Computed values

[HSE06-D3(BJ)//r2SCAN+rVV10] clean In0.5Ga0.5As(001)-c(4×4)β surface, reaction 2 As (top layer) → As2(g) + a dimer vacancy (desorption of a group V dimer) at the two atoms of one dimer (bare As and bare As), dimer at the centre of its block, simulation cell of 1.38 nm² (remark: not checked against measurements; for the first to leave a perfect terrace; no saddle was found; one random arrangement of the alloy): ΔE‡ = 4.27 eV